Simulation summary

gaseous CoFCl(tmeda)⁺, quintet, cation of: chlorofluoro(tetramethylethylenediamine)cobalt / r2SCAN-D4//ωB97X-D3(BJ) / electronic energy of the triplet relative to the quintet: 0.38 eV
amorphous ternary oxide containing indium and gallium in a mole ratio of 2 to 1, O atom (bonded to 2 In and 1 Ga; 2.48 Å from the defect) at an O vacancy (charge +2; the missing O was bonded to 4 In; nearest metals In at 2.3 Å, In at 2.3 Å, In at 2.5 Å, In at 2.7 Å and Ga at 3.8 Å) / HSE06 on r2SCAN geometries (remark: such values missed their lab check; a learned potential made the glass) / quadrupole coupling C_Q of ¹⁷O: 5.47 MHz
clean (0001) surface of β-Si$_3$N$_4$, surface Si atom (bonded to 3 N, and to F of the adsorbate; 0.4 Å below the adsorbate-free surface's top heavy atom) beside intact adsorbed octafluorocyclobutane, surface concentration Γ = 0.67 nm⁻² / r2SCAN on r2SCAN+rVV10 geometries (remark: the surface is metastable, as it has a lower form; at best metastable, as a reacted form is lower) / Bader charge of Si (ground state): 3.02 e / Bader charge of Si (with the core hole, counting its charge): 2.91 e
Hf$_{0.5}$Zr$_{0.5}$O$_2$:(Y,P) in the polar Pca2₁ phase, on 3.12% and 3.12% of cation sites respectively, zero pressure, single Hf$_{15}$Zr$_{15}$YPO$_{64}$ SQS realization, uniform (no nucleation or domain walls) switching via Pbcm with through-plane O displacement past the cations / DFT-r2SCAN (remark: the same calculation in r2SCAN+rVV10 missed its lab check; real films switch at far lower fields) / intrinsic coercive field from the path's steepest slope (forward): 35.2 MV/cm / intrinsic coercive field from the path's steepest slope (backward): 38.1 MV/cm
an extra Rh atom in borosilicate glass with four B to 15 Si, Fermi level at mid-gap / r2SCAN+rVV10 on r2SCAN geometries (remark: not checked against measurements; the glass is a bond-switching model) / most stable charge state: 1 e
an N vacancy near the interface of SiO2 on the polar faces of Al0.25Ga0.75N, 3.9 Å into the Al0.25Ga0.75N from interface 1, the metal face, (0001), of Al0.25Ga0.75N against SiO2, total charge +2, reaction: H in the N vacancy → the vacancy + H on a nearby anion / r2SCAN + transition-state theory with a kT/h prefactor (remark: one path at one site in one model; the products have a lower arrangement; not checked against measurements) / log10 of the zero-point-corrected reverse rate per second (at 125 °C): 4.3 / log10 of the zero-point-corrected reverse rate per second (at 400 °C): 8.1
amorphous In-Ga-Zn oxide (In:Ga:Zn = 3:1:1), O atom (bonded to 3 In and 1 Ga at 1.89 to 2.29 Å), defect-free, quenched sample 6 / r2SCAN with semicore states (remark: such values missed their lab check; a learned potential made the glass; the sign means little, as η is near 1) / quadrupole coupling C_Q of ¹⁷O: -2.28 MHz
CHOH/Ir(100) adsorption system / rev-vdW-DF2 (remark: this method missed its lab check) / formation energy (against CH4(g), H2O(g) and H2(g)): 0.64 eV
hydroxylated bixbyite Y$_2$O$_3$(111) surface with 3.1 bridging OH groups per nm², C atom (in C5HF6O2; bonded to 3 F and C; one of 2 alike) of reacted hexafluoroacetylacetone (enol) (split into C5HF6O2 (on Y) and H (on O)), surface concentration Γ = 0.52 nm⁻² / r2SCAN ΔSCF on r2SCAN+rVV10 geometries (remark: not checked against measurements; other products may be lower) / initial-state part of the C 1s shift (relative to C bonded to 3 F and C in gaseous Hhfac, a mean over 2 such atoms): -0.96 eV
ordered PbZr$_{0.5}$Ti$_{0.5}$O$_3$ (R3m, no. 160), Mo incorporated on the Pb sublattice (Mo$_{\mathrm{Pb}}$), 3a site, CN = 9 (O), d$_{avg}$ = 2.77 Å / DFT-r2SCAN (remark: this charge state isn't settled) / displacement of the Mo atom from the lattice site (charge +1): 1.03 Å
MoC (P$\bar{6}$m2, no. 187), vacancy-mediated Ta diffusion, on the Mo sublattice, in a pair with one Mo vacancy / PBEsol on r2SCAN geometries (remark: not checked against measurements; activation energies built on it missed their lab check) / migration barrier (within the (001) plane): 3.20 eV / upper bound on the migration barrier (in all three dimensions): 3.33 eV / top of the highest hop in which the guest moves (above the lowest guest-vacancy pair): 2.69 eV
beta-Ga2O3 (C2/m), Mg on Ga's site next to Si on Ga's site, charge +1, spin 1/2, on the Ga site with 4 O at a mean 1.84 Å and the Ga site with 6 O at a mean 2.00 Å, about C1 symmetry, nucleus: Ga with 4 O at 1.81 to 1.92 Å, 1.92 Å from the atom with the most spin / PBEsol on HSE06 geometries / quadrupole coupling eQVzz/h of ⁶⁹Ga: 27.2 MHz / net spin on the atom (in its Voronoi cell): -0.004 electrons